r2SCAN predicts that Ti3In (space group No. 11) has a theoretical energy gap of 0.00 eV.
r2SCAN predicts that Mg2NiCr3S8 (space group R-3m) has a theoretical energy gap of 0.00 eV.
HSE06 predicts that UBrCl4 (space group No. 2) has a theoretical energy gap of 2.66 eV.
HSE06 predicts that Sr2Pb (space group No. 62) has a theoretical energy gap of 0.26 eV.
HSE06 gives Cr3O5(OH) (space group No. 8) a theoretical energy gap of 0.29 eV.
r2SCAN predicts that BiMoO4Cl (space group No. 12) has a theoretical energy gap of 3.58 eV.
r2SCAN gives LaY2Pd (space group Cmcm) a theoretical energy gap of 0.00 eV.
HSE06 predicts that Cs2TiI2Cl4 (space group No. 139) has a theoretical energy gap of 2.34 eV.
r2SCAN+rVV10 gives PdGeSe4 (space group No. 10) a theoretical energy gap of 0.00 eV.
HSE06 gives FrCm(SeO4)2 (space group No. 147) a theoretical energy gap of 5.50 eV.
HSE06 predicts that Ti2TeSe (space group P21/c) has a theoretical energy gap of 0.44 eV.
HSE06 gives K2PuW3O12 (space group No. 166) a theoretical energy gap of 2.70 eV.